We ran BEEF-vdW on orthorhombic Hf$_{2}$TaAg (space group Ama2) (remark: doubtful: it includes the strain energy of another functional's geometry) and found that its energy of mixing ΔE$_{mix}$ (reference states: Ta$_{3}$Ag and Hf$_{3}$Ag, both in space group Pm-3n) is -16.65 meV/atom.
When a neutral Mg antisite on the Fe site in rhombohedral Mg$_{2}$Fe$_{3}$P (space group R-3m) (24-atom simulation cell) is calculated with mBEEF (remark: not the ground state), the near-Fermi-level density of states (DOS, window half-width ≈ 0.4 eV) is 0.583 states/eV per atom, the spin polarization around the Fermi energy is -32.07 %, the net magnetic moment of the simulation cell (spin only) is 22.48 Bohr magnetons and the largest atomic spin magnetic moment is 2.342 Bohr magnetons.
We ran r2SCAN meta-GGA on a neutral Rb antisite on the Ca site in tetragonal Rb$_{2}$CaCl$_{2}$I$_{2}$ (space group I4/mmm) (35-atom simulation cell) and found that its net magnetic moment of the simulation cell (spin only) is 1 Bohr magnetons and its largest atomic spin magnetic moment is 0.157 Bohr magnetons.
When a neutral Zn-on-Ti antisite defect (Zn_Ti) (site 2 of 2) in MnZnTi2O6 (space group R3) (simulation box of 40 atoms) is calculated with HSE06 hybrid DFT (remark: doubtful), the theoretical width of the largest electronic gap close to E$_{F}$ is 1.704 eV.
We ran HSE06+D3(BJ) on monoclinic Te$_{6}$As$_{7}$P (space group Pm) and found that its theoretical band-gap energy is 0.00 eV.
When tetragonal SrSiSO$_{2}$ (space group P4/mmm) is calculated with r2SCAN meta-GGA, the volume per atom is 13.2 Å³ per atom.
When Pb8S7Se (space group Cmmm) is calculated with r2SCAN+rVV10, the theoretical width of the largest electronic gap close to E$_{F}$ is 0.534 eV and the theoretical energy separation between the highest filled and lowest empty states is 0.534 eV.
We ran HSEsol on tetragonal Nb$_{2}$Cr (space group I4/mmm) and found that its near-Fermi-level density of states (DOS, window half-width ≈ 0.4 eV) is 0.794 states/eV per atom.
When a neutral S vacancy defect (site 2 of 3) in hexagonal La$_{3}$CdAlS$_{7}$ (space group P6$_{3}$) (24-atom cell, chemical potentials of the pure elements) is calculated with DFT (PBEsol), the E$_{f}$ is 2.67 eV.
We ran DFT (PBEsol) on the (110) surface of tetragonal V$_{3}$W$_{5}$ (space group P4/mmm) (d$_{slab}$ = 6.5 Å) and found that its γ$_{surf}$ is 3.49 J/m².
When monoclinic Mn$_{3}$FeBC$_{3}$ (space group Pm) is calculated with DFT (PBEsol) (remark: doubtful: the cell and its end members may not have kept one structure), the energy of mixing ΔE$_{mix}$ (reference states: Mn$_{3}$FeB$_{4}$ and Mn$_{3}$FeC$_{4}$, both in space group Pm) is -27.94 meV/atom.
We ran r2SCAN meta-GGA on Rb substituting for Cs in CsK2Sb (space group Fm-3m) (1 in 8) and found that its length of lattice vector a is 8.633 Å, its average nearest-neighbor distance at the 8-coordinate dopant site is 3.723 Å and its relative variation of the volume per atom is -0.440 %.
When S substituting for Se (site 1 of 2) in a sheet of Sb2Se3 (1 in 18) is calculated with DFT-LDA (remark: doubtful: the result may have an error that comes from the set-up or the analysis), the CBM depth below vacuum is 4.07 eV.
When orthorhombic Hf$_{2}$Zr$_{5}$MoC$_{4}$N$_{4}$ (space group Fmm2) (closely spaced impurity pair) is calculated with SG4 (remark: doubtful: it includes the strain energy of another functional's geometry), the energy of the pair relative to the two isolated defects is 0.514 eV.
We ran HISS on the (110) surface of tetragonal PtIn$_{5}$ (space group I4/mcm) (d$_{slab}$ = 3.5 Å) and found that its theoretical band-gap energy is 0.00 eV.
When triclinic LiBaBiI$_{3}$Cl$_{3}$ (space group P1) is calculated with SevenNet-l3i5 (machine-learned potential), the Debye temperature from elastic wave velocities is 120.4 K.
When the (010) surface of monoclinic Sr$_{2}$Ag (space group C2/m) (d$_{slab}$ = 8.6 Å) is calculated with r2SCAN meta-GGA, the WF is 2.62 eV.
When a neutral As vacancy defect in rhombohedral CsRb$_{2}$Au$_{3}$As$_{2}$ (space group R-3m) (32-atom simulation cell) is calculated with HSE06 hybrid DFT (remark: doubtful), the theoretical width of the largest electronic gap close to E$_{F}$ is 1.475 eV, the net magnetic moment of the simulation cell (spin only) is 0.250 Bohr magnetons and the largest atomic spin magnetic moment is 0.007 Bohr magnetons.
We ran N12 on orthorhombic Ta$_{4}$TiC$_{5}$ (space group Immm) and found that its theoretical band-gap energy is 0.00 eV.
We ran DFT (PBEsol) on a neutral Fe antisite on the Nb site in tetragonal Nb$_{2}$Fe (space group I4/mmm) (27-atom simulation cell) and found that its near-Fermi-level density of states (DOS, window half-width ≈ 0.4 eV) is 0.894 states/eV per atom, its spin polarization around the Fermi energy is 23.60 %, its net magnetic moment of the simulation cell (spin only) is 10.14 Bohr magnetons and its largest atomic spin magnetic moment is 2.586 Bohr magnetons.
When orthorhombic Mn$_{2}$Fe$_{4}$GeGa (space group Amm2) is calculated with optB88-vdW, the near-Fermi-level density of states (DOS, window half-width ≈ 0.4 eV) is 0.951 states/eV per atom, the spin polarization around the Fermi energy is 1.45 % and the largest atomic spin magnetic moment is 1.872 Bohr magnetons.
We ran DFT-LDA on tetragonal ordered Sc$_{0.5}$In$_{0.25}$Al$_{0.25}$N (space group P4/mmm) and found that its hole eff. mass (directional harmonic avg.) is 0.285 m_0.
When Zn substituting for Ag in Ca3Ag3As2Sb (space group P31m) (1 in 18) is calculated with r2SCAN+SOC (remark: doubtful: it includes the strain energy of another functional's geometry), the substitutional energy is 0.81 eV.
We ran OFR2 on tetragonal Pt$_{8}$Sb (space group I4/mmm) (remark: doubtful: it includes the strain energy of another functional's geometry) and found that its E$_{f}$ is -0.08 eV per atom.